Simulation summary

NiGaV₃Se₈ (R3m) (at a temperature of 300 K) was studied in r²SCAN, where its lattice thermal conductivity along the a axis within a single 100 nm grain equals 1.9 W m⁻¹ K⁻¹, its grain-interior phonon thermal conductivity parallel to b at 100 nm grain size equals 1.9 W m⁻¹ K⁻¹ and its lattice contribution to the thermal conductivity along c within one grain of size 100 nm equals 1.2 W m⁻¹ K⁻¹. copper(II) arsenate (Cu₃(AsO₄)₂) (P1̄) (at a temperature of 600 K) was studied in r²SCAN, where its lattice thermal conductivity along the a axis within a single 100 nm grain equals 3.2 W m⁻¹ K⁻¹, its grain-interior phonon thermal conductivity parallel to b at 100 nm grain size equals 1.7 W m⁻¹ K⁻¹ and its lattice contribution to the thermal conductivity along c within one grain of size 100 nm equals 2.9 W m⁻¹ K⁻¹. LuCuO3 (Pnma) (at 600 K) was studied in r²SCAN, where its lattice thermal conductivity along the a axis within a single 100 nm grain equals 2.0 W m⁻¹ K⁻¹, its grain-interior phonon thermal conductivity parallel to b at 100 nm grain size equals 4.4 W m⁻¹ K⁻¹ and its lattice contribution to the thermal conductivity along c within one grain of size 100 nm equals 2.5 W m⁻¹ K⁻¹. rhodium diarsenide (RhAs₂) (P2₁/c) (at a temperature of 300 K) was studied in r²SCAN, where its lattice thermal conductivity along the a axis within a single 100 nm grain equals 14 W m⁻¹ K⁻¹, its grain-interior phonon thermal conductivity parallel to b at 100 nm grain size equals 16 W m⁻¹ K⁻¹ and its lattice contribution to the thermal conductivity along c within one grain of size 100 nm equals 15 W m⁻¹ K⁻¹. Within r²SCAN+U, MgNiPdF₆ (P4₂nm) (at a temperature of 300 K) is found to have a lattice thermal conductivity along the a axis within a single 100 nm grain of 5.5 W m⁻¹ K⁻¹, a grain-interior phonon thermal conductivity parallel to b at 100 nm grain size of 5.5 W m⁻¹ K⁻¹ and a lattice contribution to the thermal conductivity along c within one grain of size 100 nm of 6.0 W m⁻¹ K⁻¹. Within r²SCAN, Rb₂Pd₃S₄ (Fmmm) (at a temperature of 600 K) is found to have a lattice thermal conductivity along the a axis within a single 100 nm grain of 1.4 W m⁻¹ K⁻¹, a grain-interior phonon thermal conductivity parallel to b at 100 nm grain size of 1.3 W m⁻¹ K⁻¹ and a lattice contribution to the thermal conductivity along c within one grain of size 100 nm of 0.21 W m⁻¹ K⁻¹. Within r²SCAN+U, NiMnTi₂O₆ (R3) (at a temperature of 600 K) is found to have a lattice thermal conductivity along the a axis within a single 100 nm grain of 3.6 W m⁻¹ K⁻¹, a grain-interior phonon thermal conductivity parallel to b at 100 nm grain size of 3.6 W m⁻¹ K⁻¹ and a lattice contribution to the thermal conductivity along c within one grain of size 100 nm of 3.1 W m⁻¹ K⁻¹. Within r²SCAN, Ho₆WO₁₂ (R3̄) (at a temperature of 300 K) is found to have a lattice thermal conductivity along the a axis within a single 100 nm grain of 2.6 W m⁻¹ K⁻¹, a grain-interior phonon thermal conductivity parallel to b at 100 nm grain size of 2.6 W m⁻¹ K⁻¹ and a lattice contribution to the thermal conductivity along c within one grain of size 100 nm of 3.4 W m⁻¹ K⁻¹. Within r²SCAN, GeSi (P3̄m1) (at a temperature of 300 K) is found to have a lattice thermal conductivity along the a axis within a single 100 nm grain of 27 W m⁻¹ K⁻¹, a grain-interior phonon thermal conductivity parallel to b at 100 nm grain size of 27 W m⁻¹ K⁻¹ and a lattice contribution to the thermal conductivity along c within one grain of size 100 nm of 12 W m⁻¹ K⁻¹. Within r²SCAN, chalcopyrite BeSnAs₂ (at a temperature of 300 K) is found to have a lattice thermal conductivity along the a axis within a single 100 nm grain of 9.3 W m⁻¹ K⁻¹, a grain-interior phonon thermal conductivity parallel to b at 100 nm grain size of 9.3 W m⁻¹ K⁻¹ and a lattice contribution to the thermal conductivity along c within one grain of size 100 nm of 7.6 W m⁻¹ K⁻¹. CdAlAsSe (R3m) (at a temperature of 300 K) was studied in r²SCAN+rVV10, where its lattice thermal conductivity along the a axis within a single 100 nm grain equals 7.3 W m⁻¹ K⁻¹, its grain-interior phonon thermal conductivity parallel to b at 100 nm grain size equals 7.3 W m⁻¹ K⁻¹ and its lattice contribution to the thermal conductivity along c within one grain of size 100 nm equals 4.0 W m⁻¹ K⁻¹. Li₃VO₄·6H₂O (R3) (at a temperature of 300 K) was studied in r²SCAN, where its lattice thermal conductivity along the a axis within a single 100 nm grain equals 2.3 W m⁻¹ K⁻¹, its grain-interior phonon thermal conductivity parallel to b at 100 nm grain size equals 2.3 W m⁻¹ K⁻¹ and its lattice contribution to the thermal conductivity along c within one grain of size 100 nm equals 2.2 W m⁻¹ K⁻¹. Within r²SCAN+rVV10, Rb₄La₃CeSe₈ (R3̄m) (at a temperature of 600 K) is found to have a lattice thermal conductivity along the a axis within a single 100 nm grain of 1.5 W m⁻¹ K⁻¹, a grain-interior phonon thermal conductivity parallel to b at 100 nm grain size of 1.5 W m⁻¹ K⁻¹ and a lattice contribution to the thermal conductivity along c within one grain of size 100 nm of 0.77 W m⁻¹ K⁻¹. Within r²SCAN+rVV10, Sr₂ZnBiP (P2₁/m) (at a temperature of 300 K) is found to have a lattice thermal conductivity along the a axis within a single 100 nm grain of 0.88 W m⁻¹ K⁻¹, a grain-interior phonon thermal conductivity parallel to b at 100 nm grain size of 2.1 W m⁻¹ K⁻¹ and a lattice contribution to the thermal conductivity along c within one grain of size 100 nm of 0.78 W m⁻¹ K⁻¹. Within r²SCAN, Th₂N₂Se (P3̄m1) (at a temperature of 600 K) is found to have a lattice thermal conductivity along the a axis within a single 100 nm grain of 6.4 W m⁻¹ K⁻¹, a grain-interior phonon thermal conductivity parallel to b at 100 nm grain size of 6.4 W m⁻¹ K⁻¹ and a lattice contribution to the thermal conductivity along c within one grain of size 100 nm of 2.6 W m⁻¹ K⁻¹. Within r²SCAN, Y₃ONS₂ (C2/m) (at a temperature of 300 K) is found to have a lattice thermal conductivity along the a axis within a single 100 nm grain of 3.8 W m⁻¹ K⁻¹, a grain-interior phonon thermal conductivity parallel to b at 100 nm grain size of 7.4 W m⁻¹ K⁻¹ and a lattice contribution to the thermal conductivity along c within one grain of size 100 nm of 3.0 W m⁻¹ K⁻¹.